First-principles data

According to r²SCAN+rVV10, Ni at the In position (NiIn) in ordered In$_{0.75}$Al$_{0.25}$As (No. 215) (an ordered alloy) has a distance between Ni and its nearest neighbor As in the 0 charge state of 2.36 angstrom, a displacement of Ni from the lattice site in charge state 0 of 0.01 angstrom, a distance between Ni and its nearest neighbor As in the -1 charge state of 2.35 angstrom and a displacement of Ni from the lattice site in charge state -1 of 0.15 angstrom.